crystal, space group, case, theory, strain normal to the (0001) plane [%]
WNb3S7Se, P3m1, +1% (0001) biaxial strain, PBE+D3(BJ), -0.319
CdHgSSe, R3m, -1.5% biaxial strain in the (0001) plane, PBEsol, 1.375